First-principles data

With r²SCAN, we obtain for Mg6ZnBi (#38) a reflectance (450 nm) of 81 %, a reflectance (550 nm) of 81 %, a reflectance (633 nm) of 77 % and a reflectance (650 nm) of 77 %. Calculations on Ca3Au3Sn2 (#63) with r²SCAN yield a reflectance (450 nm) of 51 %, a reflectance (550 nm) of 57 %, a reflectance (633 nm) of 57 % and a reflectance (650 nm) of 57 %. Calculations on Ca2ScInO (P4/mmm) with r²SCAN yield a reflectance (450 nm) of 41 %, a reflectance (550 nm) of 48 %, a reflectance (633 nm) of 53 % and a reflectance (650 nm) of 53 %. Calculations on MgRuZn4 (#71) with r²SCAN yield a reflectance (450 nm) of 51 %, a reflectance (550 nm) of 47 %, a reflectance (633 nm) of 47 % and a reflectance (650 nm) of 46 %. Calculations on Sc2PtCu (#225) with r²SCAN yield a reflectance (450 nm) of 22 %, a reflectance (550 nm) of 35 %, a reflectance (633 nm) of 49 % and a reflectance (650 nm) of 53 %. Calculations on CaHfRh2 (#123) with r²SCAN yield a reflectance (450 nm) of 34 %, a reflectance (550 nm) of 47 %, a reflectance (633 nm) of 51 % and a reflectance (650 nm) of 52 %. Calculations on Ca2Ir4Ge3Sb (#115) with r²SCAN yield a reflectance (450 nm) of 45 %, a reflectance (550 nm) of 55 %, a reflectance (633 nm) of 60 % and a reflectance (650 nm) of 61 %. With r²SCAN, we obtain for ScZn2Ge2 (Cmcm) a reflectance (450 nm) of 61 %, a reflectance (550 nm) of 62 %, a reflectance (633 nm) of 61 % and a reflectance (650 nm) of 61 %. With r²SCAN, we obtain for Sr2MgPd4Ge3 (#115) a reflectance (450 nm) of 45 %, a reflectance (550 nm) of 61 %, a reflectance (633 nm) of 63 % and a reflectance (650 nm) of 63 %. Calculations on In6GaBi4 (P-6m2) with r²SCAN+rVV10 yield a reflectance (450 nm) of 78 %, a reflectance (550 nm) of 73 %, a reflectance (633 nm) of 76 % and a reflectance (650 nm) of 77 %. Calculations on Sc3PdAu2 (P4/mmm) with r²SCAN yield a reflectance (450 nm) of 23 %, a reflectance (550 nm) of 32 %, a reflectance (633 nm) of 54 % and a reflectance (650 nm) of 57 %. Calculations on Ca5Sn4 (#12) with r²SCAN yield a reflectance (450 nm) of 51 %, a reflectance (550 nm) of 50 %, a reflectance (633 nm) of 48 % and a reflectance (650 nm) of 48 %. Calculations on ScZrPdCu (#216) with r²SCAN yield a reflectance (450 nm) of 31 %, a reflectance (550 nm) of 40 %, a reflectance (633 nm) of 53 % and a reflectance (650 nm) of 56 %. With r²SCAN, we obtain for SrCaZn10 (#47) a reflectance (450 nm) of 65 %, a reflectance (550 nm) of 64 %, a reflectance (633 nm) of 61 % and a reflectance (650 nm) of 61 %. With r²SCAN, we obtain for Mg2Ti2Pt3 (#160) a reflectance (450 nm) of 42 %, a reflectance (550 nm) of 52 %, a reflectance (633 nm) of 60 % and a reflectance (650 nm) of 61 %. Calculations on RhIr6Pt (P4/mmm) with r²SCAN yield a reflectance (450 nm) of 77 %, a reflectance (550 nm) of 75 %, a reflectance (633 nm) of 77 % and a reflectance (650 nm) of 77 %. Calculations on Sc4Pt2Cu3 (#164) with r²SCAN yield a reflectance (450 nm) of 39 %, a reflectance (550 nm) of 55 %, a reflectance (633 nm) of 61 % and a reflectance (650 nm) of 62 %. Calculations on La3IrGa3Si2 (#189) with r²SCAN yield a reflectance (450 nm) of 54 %, a reflectance (550 nm) of 54 %, a reflectance (633 nm) of 51 % and a reflectance (650 nm) of 51 %. Calculations on Ba3Zn2Al4 (#12) with r²SCAN yield a reflectance (450 nm) of 49 %, a reflectance (550 nm) of 50 %, a reflectance (633 nm) of 47 % and a reflectance (650 nm) of 47 %. With r²SCAN, we obtain for Pd12Cu3Al (P4/mmm) a reflectance (450 nm) of 62 %, a reflectance (550 nm) of 66 %, a reflectance (633 nm) of 69 % and a reflectance (650 nm) of 69 %. With r²SCAN, we obtain for Ca4AlP (#13) a reflectance (450 nm) of 27 %, a reflectance (550 nm) of 33 %, a reflectance (633 nm) of 41 % and a reflectance (650 nm) of 42 %. With r²SCAN, we obtain for CaCu6Sb2 (#123) a reflectance (450 nm) of 41 %, a reflectance (550 nm) of 51 %, a reflectance (633 nm) of 57 % and a reflectance (650 nm) of 57 %. With r²SCAN, we obtain for Y2Ga5Al (#139) a reflectance (450 nm) of 71 %, a reflectance (550 nm) of 71 %, a reflectance (633 nm) of 69 % and a reflectance (650 nm) of 69 %. With r²SCAN, we obtain for HfAg9 (#12) a reflectance (450 nm) of 66 %, a reflectance (550 nm) of 65 %, a reflectance (633 nm) of 65 % and a reflectance (650 nm) of 65 %.